- reduced-density amorphous InGaZnO4 (ρ = 5.24 g cm⁻³), Ga atom (bonded to 4 O at 1.80 to 1.92 Å), defect-free quenched configuration #6: r²SCAN with semicore states (remark: such values missed their lab check; a learned potential made the glass) quadrupole interaction constant C_Q of the ⁷¹Ga nucleus 29.2 MHz